First-principles data

| Crystal | Space group | System | Theory | Remark | Result |
|---|---|---|---|---|---|
| BaSi7N10 | Pc | native silicon interstitial | HSE06 | - | transition level above valence band (-2/-4) 4.22 eV; transition level below conduction band (-2/-4) 1.05 eV |
| calcium aluminum phosphide Ca3Al2P4 | C2/c | phosphorus-on-aluminum antisite | HSE06 | further charges may be stable | transition level above valence band (+2/0) 0.79 eV; transition level below conduction band (+2/0) 1.14 eV; transition level above valence band (0/-2) 1.44 eV; transition level below conduction band (0/-2) 0.49 eV |
| barium zincate | P3121 | nitrogen substitutional on oxygen | r²SCAN with HSE06 band edges | - | transition level above valence band (0/-1) 2.21 eV; transition level below conduction band (0/-1) 1.73 eV |
| C12H12Br2CdN2O2 | P-1 | F on O's site | HSE06 | - | transition level above valence band (+1/0) 2.06 eV; transition level below conduction band (+1/0) 1.42 eV; transition level above valence band (0/-1) 2.10 eV; transition level below conduction band (0/-1) 1.37 eV |
| Cu2CdSnTeSe3 | Cm | In on Cd's site | HSE06 | - | transition level above valence band (+1/0) 0.60 eV; transition level below conduction band (+1/0) 0.00 eV |
| CaSe2O5 | Pbca | Y on Ca's site | HSE06 | further charges may be stable | transition level above valence band (+1/0) 3.34 eV; transition level below conduction band (+1/0) 1.56 eV; transition level above valence band (0/-1) 3.61 eV; transition level below conduction band (0/-1) 1.29 eV; transition level above valence band (-1/-3) 3.75 eV; transition level below conduction band (-1/-3) 1.15 eV |
| Cd2GeSiP4 | I-4 | carbon substitutional on phosphorus | r²SCAN with HSE06 band edges | - | transition level above valence band (0/-1) 0.03 eV; transition level below conduction band (0/-1) 2.05 eV |
| wurtzite ZnO | P63mc | Al on Zn's site next to interstitial H | r2SCAN | at or just beyond a band edge in HSE06 | transition level above valence band (+2/0) 1.68 eV |
| BiSiTe3 | R-3 | silicon monovacancy | r²SCAN+rVV10 with HSE06 band edges | further charges may be stable | transition level above valence band (+1/0) 0.06 eV; transition level below conduction band (+1/0) 1.17 eV; transition level above valence band (0/-2) 0.20 eV; transition level below conduction band (0/-2) 1.04 eV; transition level above valence band (-2/-3) 1.05 eV; transition level below conduction band (-2/-3) 0.19 eV |
| MgAgAsO4 | I-4 | silver-on-magnesium antisite | HSE06 | further charges may be stable | transition level above valence band (0/-1) 1.54 eV; transition level below conduction band (0/-1) 1.97 eV |
| yttrium copper selenide YCuSe2 | P2/m | arsenic substitutional on selenium, site 2n at 0.26 0.5 0.17 | HSE06 | - | transition level above valence band (0/-1) 0.45 eV; transition level below conduction band (0/-1) 1.16 eV |
| Tm2Ti2O7 | Fd-3m | interstitial Ti | DD-RSH-CAM | 4f levels left out | transition level above valence band (+4/+3) 3.44 eV; transition level below conduction band (+4/+3) 2.01 eV; transition level above valence band (+3/+2) 4.10 eV; transition level below conduction band (+3/+2) 1.35 eV; transition level above valence band (+2/+1) 4.49 eV; transition level below conduction band (+2/+1) 0.96 eV |
| GaCuSr2O3S | P4/nmm | hydrogen interstitial | r²SCAN with HSE06 band edges | - | transition level above valence band (+1/-1) 1.27 eV; transition level below conduction band (+1/-1) 0.79 eV |
| Ruddlesden-Popper Sr2HfO4 | I4/mmm | F on O's site, site 4e at 0 0 0.16 | r²SCAN with HSE06 band edges | The perfect crystal gains by a distortion that a defect or a carrier set off in another calculation, so it is probably unstable at 0 K, and these numbers are for the undistorted form | transition level above valence band (+1/-1) 4.67 eV; transition level below conduction band (+1/-1) 0.59 eV |
| erbium phosphate | I41/amd | carbon substitutional on oxygen | DD-RSH-CAM | further charges may be stable; 4f levels left out | transition level above valence band (+4/+2) 2.98 eV; transition level below conduction band (+4/+2) 7.13 eV; transition level above valence band (+2/+1) 3.24 eV; transition level below conduction band (+2/+1) 6.88 eV; transition level above valence band (+1/0) 3.74 eV; transition level below conduction band (+1/0) 6.37 eV |
| indium monotelluride | R3m | iodine substitutional on tellurium, site 3a at 0 0 0.49 | HSE06 | - | transition level above valence band (+1/-1) 0.79 eV; transition level below conduction band (+1/-1) 0.23 eV |
| majindeite (Mo3Mg2O8) | - | oxygen monovacancy, site 6c at 0.49 0.51 0.58 | HSE06 | - | transition level above valence band (+2/+1) 1.51 eV; transition level below conduction band (+2/+1) 1.47 eV; transition level above valence band (+1/0) 1.66 eV; transition level below conduction band (+1/0) 1.32 eV; transition level above valence band (0/-1) 2.76 eV; transition level below conduction band (0/-1) 0.22 eV |
| Al2CS | P-4m2 | aluminum monovacancy | r²SCAN with HSE06 band edges | further charges may be stable | transition level above valence band (+3/+2) 0.03 eV; transition level below conduction band (+3/+2) 1.16 eV; transition level above valence band (+2/+1) 0.34 eV; transition level below conduction band (+2/+1) 0.84 eV; transition level above valence band (+1/-1) 1.12 eV; transition level below conduction band (+1/-1) 0.06 eV |
| HfZrO4 | Pc | Sr on Hf's site next to Sr on Hf's site, an ordered alloy | r2SCAN | the host may rearrange around Sr_Hf–Sr_Hf(+1); a lower state of Sr_Hf–Sr_Hf(+1) may be missing; the host may rearrange around Sr_Hf–Sr_Hf(0) | transition level above valence band (+1/0) 0.11 eV |
| calcium pyrotantalate | C2/m | neodymium substitutional on calcium | r²SCAN with HSE06 band edges | 4f levels left out | transition level above valence band (+1/0) 5.07 eV; transition level below conduction band (+1/0) 1.18 eV |
| magnesium orthotellurate | R3 | hydrogen interstitial | r²SCAN with HSE06 band edges | - | transition level above valence band (+1/0) 4.16 eV; transition level below conduction band (+1/0) 0.88 eV; transition level above valence band (0/-1) 4.24 eV; transition level below conduction band (0/-1) 0.80 eV |
| ZnCu2SiTe3S | Cm | aluminum substitutional on zinc | DD-RSH-CAM | - | transition level above valence band (+1/0) 1.27 eV; transition level below conduction band (+1/0) 0.02 eV |
| monoclinic HfO2 | P21/c | S on O's site | HSE06 | - | transition level above valence band (+4/+2) 1.46 eV; transition level below conduction band (+4/+2) 4.22 eV; transition level above valence band (+2/0) 2.02 eV; transition level below conduction band (+2/0) 3.66 eV; transition level above valence band (0/-1) 5.57 eV; transition level below conduction band (0/-1) 0.12 eV |
| silver monofluorophosphate | C2/c | native fluorine interstitial | r²SCAN with HSE06 band edges | further charges may be stable | transition level above valence band (0/-1) 1.47 eV; transition level below conduction band (0/-1) 1.21 eV |